Crystal	Symmetry	Case	Method	Remark	Result
In3NAsSb	Cm	V_In^{×} center (site 2 of 3), 36-atom supercell	MS1	-	DOS within ~0.4 eV of EF 0.163 states/eV per atom
In2PSb	P21/m	(010) surface, 5.5 Å film	PBEsol	-	surface energy 0.46 J m-2
NbIrCo2	P4/mmm	Mn_Co center, 1-in-16 replacement	r²SCAN	-	DOS within ~0.4 eV of EF 0.636 states/eV per atom; spin polarization ratio near the Fermi energy -54.92 %; M_tot per cell 15.86 Bohr magnetons; largest atomic spin magnetic moment 3.398 Bohr magnetons
MgSc2SnO6	P-3m1	(10-10) face, 5.8 Å thick layer	HSE06	-	ionization potential 6.36 eV
Y3C2	P-3m1	(11-20) face, 3.6 Å thick layer	PBEsol	doubtful: the cell may not be fully relaxed	surface energy 1.34 J m-2
Cu2Bi2O2SSe	P4mm	-	rVV10	-	ΔEf -0.75 eV per atom
Cu12GaGe3	Fmm2	-	PBEsol	-	ΔEf -0.06 eV per atom
MgSn3O4	-	V_Mg^{×} center in a sheet, 32-atom supercell	HSE06	doubtful	ionization potential 5.76 eV
La4AuBr5	C2/m	(010) face, 8.1 Å thick layer	PBEsol	-	DOS within ~0.2 eV of EF 0.717 states/eV per atom
Ti4Mo2Si5	C2/c	C substituting for Si (next to 4 Mo, 2 Si and 4 Ti), 1 in 20	PBEsol	-	DOS within ~0.4 eV of EF 0.518 states/eV per atom
NaBaZrNbO6	F-43m	O_i^{×} center, 30-atom supercell	HSE06	-	theoretical largest gap near EF 2.461 eV; theoretical electronic gap between occupied and empty levels 2.461 eV; M_tot per cell 2 Bohr magnetons; largest atomic spin magnetic moment 1.289 Bohr magnetons
WPt4Cu3	I4/mmm	(100) face, 7.8 Å thick layer	LDA	-	work function φ 5.21 eV